DFT results

- Sn2InAg3 in Cmcm, (0 1 0) facet, film thickness 4.3 Å: HSEsol vacuum work function 4.22 eV
- Zn5TiZr4 in P4/mmm, (1 1 0) facet, film thickness 9.2 Å: HSE06 hybrid DFT vacuum work function 4.13 eV
- VNbO4 in Pbcn, (010) surface, 17.2 Å film: DFT (PBEsol) vacuum work function 4.39 eV
- Pt2TaMg in P4/mmm, (1 1 0) facet, film thickness 6.1 Å: DFT (PBEsol) vacuum work function 4.43 eV
- PtFeTiLi in F-43m, (1 1 0) facet, film thickness 4.2 Å: r2SCAN+rVV10 (remark: doubtful) vacuum work function 3.83 eV
- PdIr8 in I4/mmm, (0 0 1) facet, film thickness 7.7 Å: r2SCAN meta-GGA vacuum work function 5.58 eV
- InRh5Ta4 in P4/mmm, (1 1 0) facet, film thickness 8.1 Å: HSE06 hybrid DFT vacuum work function 4.48 eV
- BiSn2Ga2 in P4/mbm, (1 0 0) facet, film thickness 12.8 Å: DFT (PBEsol) vacuum work function 4.02 eV
- Zn4AgSr5 in P4/mmm, (1 1 0) facet, film thickness 8.1 Å: r2SCAN meta-GGA vacuum work function 2.71 eV
- CoPdNi in C2/m, (100) surface, 5.3 Å film: DFT (PBEsol) vacuum work function 4.83 eV
- In2Cu2Sb in C2/m, (1 0 0) facet, film thickness 8.6 Å: r2SCAN meta-GGA vacuum work function 4.10 eV
- FeRuLa2Si4 in Amm2, (0 1 0) facet, film thickness 6.3 Å: HSE06 hybrid DFT (remark: doubtful) vacuum work function 3.65 eV
- In in P6_3/m, (10-11) facet, film thickness 8.2 Å: HSE06 hybrid DFT vacuum work function 3.98 eV; vs measured: In (I4/mmm): work function = 4.2 eV (clean surface in vacuum)
- Bi2SnZn in I-42d, (1 1 0) facet, film thickness 6.9 Å: r2SCAN+SOC vacuum work function 4.34 eV
- ZrCu2In in Fm-3m, (110) surface, 6.7 Å film: DFT (PBEsol) vacuum work function 4.46 eV
- layered perovskite RuSr2O4 in I4/mmm, (0 0 1) facet, film thickness 19.0 Å: v2-sregTM vacuum work function 2.62 eV